DFT results

We ran DFT (r2SCAN) on Au2Rh7La3 [C2/m, no. 12] and found that its unit cell dimension a is 9.359 angstrom, its b is 5.403 angstrom and its unit-cell parameter c is 9.402 angstrom. When MgAg2Zn [P4/mmm] is calculated with HSEsol+SOC, the calculated band gap is 0.00 eV. We ran BLYP on the (001) surface of HfTiS4 [P21] (12.2 Å film) (remark: doubtful: it includes the strain energy of another functional's geometry) and found that its specific surface energy is 0.81 J m-2. We ran optPBE-vdW on a neutral O_i center in Ni5Pt3 [Cmmm, no. 65] (32-atom supercell, Pt-rich conditions) (remark: doubtful: it includes the strain energy of another functional's geometry) and found that its defect formation enthalpy ΔHf is 0.69 eV. We ran HISS on the (11-20) surface plane of V2S3 [R-3c, no. 167] (film 11.2 angstroms in thickness) and found that its net spin moment is 0.80 μB/atom. We ran DFT (LDA) on the (101) surface plane of Li6S2Se [I4/mmm, no. 139] (film 15.8 angstroms in thickness) and found that its calculated minimum vertical band gap is 3.349 eV. We ran HSE12s on the (100) surface of Ba2HgAsSb [P21/m] (15.3 Å film) and found that its calculated band gap is 0.82 eV. We ran DFT (LDA) on the (11-20) surface of MgPbSSe [P-6m2] (6.0 Å film) and found that its electron affinity χ is 4.49 eV. We ran DFT (r2SCAN) on a Pb_Nb center in Nb6Mg3O11 [P-3m1, no. 164] (1/12 substitution) and found that its unit cell dimension a is 6.092 angstrom, its unit-cell parameter c is 7.526 angstrom, its mean dopant–neighbour distance over the 5 closest atoms is 2.357 angstrom and its relative change in volume per atom is 1.942 %. When a neutral Sb_Cd center in CdCaBaSb2 [Cmc21, no. 36] (supercell of 30 atoms) is calculated with r²SCAN+D3(BJ)-ATM, the net spin magnetisation per cell is 1 μB and the largest local spin magnetic moment μ_spin is 0.203 μB. When the (010) surface of RbK2SnSb3 [Cm] (8.6 Å film) is calculated with hybrid DFT (HSE06), the ionisation energy is 3.61 eV. When the (110) surface plane of half-Heusler BiNiSc (film 4.4 angstroms in thickness) is calculated with DFT (r2SCAN), the mean NN distance is 2.448 angstrom, the height difference between the highest and lowest nuclei in the film is 2.711 angstrom and the minimum atomic pair distance r_min is 2.313 angstrom. We ran PET-MAD-S 1.6 (machine-learned potential) on Ta5W4Pd [P4/mmm] and found that its lowest q = 0 optical phonon frequency ν_opt (minus sign if imaginary) is 42.01 1/cm. We ran r²SCAN+D3(BJ) on Pd substituting for Ta (site 2 of 2) in 4Hb-TaSe2 [P63/mmc] (1 in 12) and found that its substitutional energy is 2.76 eV. When the (10-10) surface plane of ordered CaMg1.5Zn0.5 [P63/mmc, no. 194] (film 15.9 angstroms in thickness) is calculated with DFT (r2SCAN), the electronic DOS in a window of about ±0.2 eV centered on the Fermi energy is 0.631 states/eV per atom. We ran DFT-PBEsol on the (010) surface plane of SnGe2SeTe2 [Cm, no. 8] (film 6.3 angstroms in thickness) and found that its specific surface energy is 0.43 J m-2. We ran hybrid DFT (HSE06) on the (101) surface plane of InZn2Au2 [I4/mmm, no. 139] (film 10.7 angstroms in thickness) and found that its work function φ is 4.16 eV. We ran DD-PBE0 on a Pb_Al center in AlK2H5 [P4/mmm, no. 123] (1/4 substitution) (remark: doubtful) and found that its calculated widest band gap in the vicinity of the Fermi level is 1.501 eV. We ran DFT-PBEsol on a slab model of the (001) surface of Bi2Ni3Te2 (thickness ≈ 12 Å, indices referred to the ordered cell, Sb substituted for the outermost Bi) and found that its electronic DOS in a window of about ±0.2 eV centered on the Fermi energy is 0.622 states/eV per atom. When Ta2WS5Se [Cm] is calculated with rVV10, the lowest q = 0 optical phonon frequency ν_opt (minus sign if imaginary) is 103.6 1/cm. When a neutral V_U center in Cu5U [F-43m, no. 216] (supercell of 24 atoms) is calculated with DFT (r2SCAN) (remark: doubtful: the cells may be in different spin or electronic states, so their differences needn't come from the stated change), the net spin magnetisation per cell is 7.084 μB. When a neutral V_Ta center (site 2 of 2) in MoTa2ZrS8 [Pmm2, no. 25] (supercell of 24 atoms) is calculated with DFT (r2SCAN) (remark: doubtful: the cell, or its vacuum, may be too small for this result), the electronic DOS in a window of about ±0.4 eV centered on the Fermi energy is 0.299 states/eV per atom, the spin polarisation of the electronic states near the Fermi level is 25.04 %, the net spin magnetisation per cell is 2.997 μB and the largest local spin magnetic moment μ_spin is 0.504 μB. When the (110) surface plane of CdKRbO2 [I4mm, no. 107] (film 8.5 angstroms in thickness) is calculated with hybrid DFT (HSE06), the ionisation energy is 4.83 eV. We ran DFT (r2SCAN) on NiLi2O6I [R3, no. 146] and found that its largest local spin magnetic moment μ_spin is 1.927 μB.